[PBEsol] NbO (P4/nmm), using the VO cell parameters: near-Fermi-level density of states (DOS, window half-width ≈ 0.2 eV) = 0.361 states/eV per atom, Fermi velocity averaged over the Fermi surface = 6.798 10⁵ m/s